Calculations on cubic BaIrIn3 (Pm-3m, no. 221) with r2SCAN yield a calculated band gap with spin-orbit coupling of 0.00 eV. Calculations on monoclinic Y4GeBi2Se (P2/m, no. 10) with HSE06 yield a calculated band gap with spin-orbit coupling of 0.00 eV. Calculations on monoclinic Ni6Pt (C2/m, no. 12) with r2SCAN yield a calculated band gap with spin-orbit coupling of 0.00 eV. Calculations on cubic HfNbMnCo (F-43m, no. 216) with r2SCAN yield a calculated band gap with spin-orbit coupling of 0.00 eV. With HSE06, we obtain for RbInO (Cmcm) a calculated band gap with spin-orbit coupling of 0.00 eV. Calculations on AcCH (C2/m) with HSE06 yield a calculated band gap with spin-orbit coupling of 0.00 eV. With r2SCAN, we obtain for hexagonal Hf4GaC2Bi (P-6m2, no. 187) a calculated band gap with spin-orbit coupling of 0.00 eV. Calculations on monoclinic Y6PtTe3Se2 (C2/m, no. 12) with r²SCAN+rVV10 yield a calculated band gap with spin-orbit coupling of 0.00 eV. Calculations on rhombohedral BiSb3Te3 (R-3m, no. 166) with HSE06 yield a calculated band gap with spin-orbit coupling of 0.00 eV. Calculations on monoclinic LaSbAs2 (Cm, no. 8) with HSE06 yield a calculated band gap with spin-orbit coupling of 0.00 eV. With r2SCAN, we obtain for orthorhombic Zr3NiIr2Ga2Al (Amm2, no. 38) a calculated band gap with spin-orbit coupling of 0.00 eV. With HSE06, we obtain for cubic AlTa3N4 (Pm-3m, no. 221) a calculated band gap with spin-orbit coupling of 0.00 eV. With HSE06, we obtain for orthorhombic PbOsO4 (Cmcm, no. 63) a calculated band gap with spin-orbit coupling of 0.00 eV. With r2SCAN, we obtain for PdAuZn2 (Fm-3m) a calculated band gap with spin-orbit coupling of 0.00 eV. Calculations on tetragonal SrPdAuAl2 (P4/nmm, no. 129) with r2SCAN yield a calculated band gap with spin-orbit coupling of 0.00 eV. With r2SCAN, we obtain for orthorhombic BaIn4Sn2 (Cmmm, no. 65) a calculated band gap with spin-orbit coupling of 0.00 eV. Calculations on tetragonal La2Ir4CuAs3 (P-4m2, no. 115) with r2SCAN yield a calculated band gap with spin-orbit coupling of 0.00 eV. Calculations on tetragonal W2CoIr9 (P4/mmm, no. 123) with r2SCAN yield a calculated band gap with spin-orbit coupling of 0.00 eV. With r2SCAN, we obtain for orthorhombic Y4AuC2 (Cmcm, no. 63) a calculated band gap with spin-orbit coupling of 0.00 eV. Calculations on tetragonal Hf8Bi (I4/mmm, no. 139) with r2SCAN yield a calculated band gap with spin-orbit coupling of 0.00 eV. With r2SCAN, we obtain for orthorhombic La2ScHfPt2 (Ibam, no. 72) a calculated band gap with spin-orbit coupling of 0.00 eV. With r2SCAN, we obtain for orthorhombic Nb2VSb (Ama2, no. 40) a calculated band gap with spin-orbit coupling of 0.00 eV. With r2SCAN, we obtain for EuAuAl6 (P4/mmm) a calculated band gap with spin-orbit coupling of 0.00 eV. With r2SCAN, we obtain for Co4Ni4Pt5 (I4/m) a calculated band gap with spin-orbit coupling of 0.00 eV. With r2SCAN, we obtain for monoclinic Tl2Ni2US4 (C2/m, no. 12) a calculated band gap with spin-orbit coupling of 0.00 eV. Calculations on Y4ScTe5 (I4/mmm) with r²SCAN+rVV10 yield a calculated band gap with spin-orbit coupling of 0.00 eV. With HSE06, we obtain for wurtzite mercury selenide a calculated band gap with spin-orbit coupling of 0.00 eV. When HgSe (F-43m) is measured, the band gap is 0.0 eV (zero-gap material). Calculations on triclinic Mg2In4Bi3 (P-1, no. 2) with r²SCAN+rVV10 yield a calculated band gap with spin-orbit coupling of 0.00 eV. Calculations on Fe3W(PO4)6 (R3) with r²SCAN+U yield a calculated band gap with spin-orbit coupling of 0.00 eV. With r2SCAN, we obtain for monoclinic Sc4IrCl4 (C2/c, no. 15) a calculated band gap with spin-orbit coupling of 0.00 eV. With HSE06, we obtain for YSc3Sb4 (Cmmm) a calculated band gap with spin-orbit coupling of 0.00 eV. Calculations on tetragonal BaMgSn3 (I4mm, no. 107) with r2SCAN yield a calculated band gap with spin-orbit coupling of 0.00 eV.